Calculated properties

Na2NiO2 (I4/mmm)
functional: PET-OMat-S (machine-learned potential)
remark: not the ground state
bulk elastic modulus: 46 GPa